Calculated properties

Crystal	Symmetry	Case	Functional	Remark	Result
InSc$_2$N$_3$	P4/mmm	neutral $\mathrm{V_{In}}$ defect, 48-atom simulation cell	DFT-HSE06	doubtful	total spin moment m$_s$ of the cell 0.500 Bohr magnetons; largest single-site spin moment (m$_{max}$) 0.223 Bohr magnetons
LaVO4	P21/c	Ce substituting for La, 1 in 4	DFT-r2SCAN	-	total spin moment m$_s$ of the cell 1 Bohr magnetons; largest single-site spin moment (m$_{max}$) 0.937 Bohr magnetons
Cd$_2$Ba$_2$As$_3$	C2/m	neutral $\mathrm{V_{As}}$ defect (7-fold site), 42-atom simulation cell	DFT-HSE06	doubtful	total spin moment m$_s$ of the cell 1 Bohr magnetons
Mg2SiO4	Cmc21	Ir substituting for Mg (4-fold site), 1 in 12	r2SCAN+rVV10	-	total spin moment m$_s$ of the cell 1 Bohr magnetons; largest single-site spin moment (m$_{max}$) 0.573 Bohr magnetons
NbKRb$_2$O$_4$	I$\bar{4}$2m	neutral $\mathrm{V_{K}}$ defect, 40-atom simulation cell	DFT-r2SCAN	-	total spin moment m$_s$ of the cell 1 Bohr magnetons; largest single-site spin moment (m$_{max}$) 0.110 Bohr magnetons
Mg$_2$PN$_3$	Cmc2$_1$	$\mathrm{In_{P}}$ defect, 1 out of 8	DFT-PBEsol	-	total spin moment m$_s$ of the cell 1.955 Bohr magnetons; largest single-site spin moment (m$_{max}$) 0.337 Bohr magnetons
BaSr7Ti8O24	Pm-3m	neutral O vacancy (site 1 of 2), 40-atom cell	DFT-r2SCAN	doubtful: the moment doesn't fit the electron count, so bands are partly filled on this k-mesh	total spin moment m$_s$ of the cell 1.283 Bohr magnetons; largest single-site spin moment (m$_{max}$) 0.220 Bohr magnetons
CrPSe$_4$	P$\bar{1}$	neutral $\mathrm{Li_{i}}$ defect, 36-atom simulation cell	DFT (LDA)	-	total spin moment m$_s$ of the cell 18.93 Bohr magnetons; largest single-site spin moment (m$_{max}$) 3.363 Bohr magnetons
rhombohedral GaLaO$_3$	-	$\mathrm{Ru_{Ga}}$ defect, 1 out of 8	DFT-PBEsol	-	total spin moment m$_s$ of the cell 1 Bohr magnetons; largest single-site spin moment (m$_{max}$) 0.627 Bohr magnetons
La$_2$SrO$_4$	Cmcm	$\mathrm{Ba_{La}}$ defect, 25% Ba doping	PBEsol+D3(BJ)	-	total spin moment m$_s$ of the cell 1 Bohr magnetons; largest single-site spin moment (m$_{max}$) 0.421 Bohr magnetons
LiMgFeO3	C2	Co substituting for Fe, 1 in 8	DFT-r2SCAN	-	total spin moment m$_s$ of the cell 1 Bohr magnetons; largest single-site spin moment (m$_{max}$) 3.995 Bohr magnetons
cubic perovskite URbO$_3$	-	$\mathrm{Na_{Rb}}$ defect, 1 out of 8	DFT-r2SCAN	-	total spin moment m$_s$ of the cell 8 Bohr magnetons; largest single-site spin moment (m$_{max}$) 1.084 Bohr magnetons